First-principles data

tetragonal AlInLaZn₂ (space group I4̄m2) / r2SCAN / average interband contribution to Im(ε) in the 800–2500 nm range 30
tetragonal Co₂MnW (space group P4/mmm) / r2SCAN / average interband contribution to Im(ε) in the 800–2500 nm range 21
Sm5Si3C (space group P63/mcm) / r2SCAN / average interband contribution to Im(ε) in the 800–2500 nm range 22
tetragonal In₂Pd₅Ti (space group I4/mmm) / r2SCAN / average interband contribution to Im(ε) in the 800–2500 nm range 35
orthorhombic Au₃La₃Si₂ (space group Cmcm) / r2SCAN / average interband contribution to Im(ε) in the 800–2500 nm range 31
rhombohedral CuPd₃Sr₂ (space group R3̄m) / r2SCAN / average interband contribution to Im(ε) in the 800–2500 nm range 25
tetragonal Au₆Cu₂Zn (space group P4₂/mnm) / r2SCAN / average interband contribution to Im(ε) in the 800–2500 nm range 22
tetragonal In₂Pt₉Y (space group P4/mmm) / r2SCAN / average interband contribution to Im(ε) in the 800–2500 nm range 41